Computed values

Q: What does PBE0 give for monoclinic HfSn2PtSe8 [P2/m, #10]?
A: The computed energy band gap is 1.7 eV.

Q: What does rigid-ion Morse (force field) give for cubic germania (GeO2) [Fm-3m, #225]?
A: The total energy with respect to the C2/m structure is 641.4 meV atom⁻¹.

Q: What does PBEsol give for orthorhombic Pd3Se2 [Cmcm, #63]?
A: The computed energy band gap is 0.0 eV.

Q: What does HSE06 give for SrCaMn8As4 [P2/m] (remark: doubtful: the result may owe much to the strain of another method's geometry)?
A: The net magnetization is 2.3 μB/atom.

Q: What does r2SCAN+rVV10 give for tetragonal Mn2IrRh2PtAl2 [I-4, #82]?
A: The density of states within about 0.4 eV of the Fermi energy is 0.229 states/eV per atom, the spin polarization near the Fermi level is 55.61 %, the largest single-site spin moment (m_max) is 3.897 Bohr magnetons and the E_rel (reference: P-4m2 ordering, 100% unlike pairs) is 12.94 meV atom⁻¹.

Task: estimate the LAK result for rhombohedral MgFeC2O6 [R-3, #148].
Answer: largest single-site spin moment (m_max) 3.696 Bohr magnetons

Task: estimate the r2SCAN result for tetragonal In4NPAs2 [P-4m2, #115].
Answer: C44 40.19 GPa, Poisson's ratio (Voigt–Reuss–Hill average) 0.308, empirical Vickers hardness estimate 4.829 GPa, isotropic aggregate V_P 4.520 km/s, v_t (polycrystal) 2.380 km/s and θ_D from the mean sound velocity 274.5 K

Task: estimate the Hartree-Fock result for monoclinic mercury(II) cyanamide (HgCN2) [P21/c, #14] (at p = 4 GPa).
Answer: computed direct band gap 10.21 eV

Q: What does HSE06 give for rhombohedral In6AlAs6Sb [R3m, #160]?
A: The computed energy band gap is 0.0 eV.

Q: What does PBEsol give for monoclinic MnFe4 [C2/m, #12]?
A: The net magnetization is 1.9 μB/atom.

Q: What does SevenNet-l3i5 (machine-learned potential) give for trigonal MgLaNi2Ga2 [P-3m1, #164] (ε_biax = +0.8% in the (0001) plane)?
A: The E_strained − E_unstrained is 1.155 meV atom⁻¹ and the average in-plane stress (σ_xx + σ_yy)/2 (tensile > 0) is 1.273 GPa.

Q: What does PBEsol give for rhombohedral Ti3CrTe6 [R-3, #148]?
A: The average volume per atom is 23 Å³ per atom.

Task: estimate the r2SCAN result for monoclinic Al2V3Mo2 [C2/m, #12] (in the unit cell of Hf2V3Mo2).
Answer: mean nearest-neighbor separation 2.666 Å and mean distance between the aluminum site and the 14 closest atoms 2.935 Å

Task: estimate the PBEsol result for orthorhombic Mn3Fe2Co2 [Fmmm, #69] (+0.8% [001] uniaxial strain).
Answer: net magnetization 1.5 μB/atom

Task: estimate the LDA result for tetragonal NiNbGe2 [P4/nmm, #129] (NM calculation) (remark: doubtful: the average over energy may be far from the value at the Fermi level itself, and can even change the other way).
Answer: density of states within about 0.4 eV of the Fermi energy 0.606 states/eV per atom

Task: estimate the PET-OMAD-S (machine-learned potential) result for tetragonal MgTlAlTe4 [I-4, #82].
Answer: Hill shear modulus 13.44 GPa, modulus of elasticity (Hill average) 34.41 GPa, C11 37.08 GPa, C12 22.95 GPa, C13 19.43 GPa and C33 36.96 GPa